{"formula": "Ga2GeO5", "sg": "Pnnm", "case": "Nb substituting for Ge, 1 in 4", "xc": "CAM-B3LYP", "remark": "doubtful", "calculated largest gap near EF [eV]": 3.836}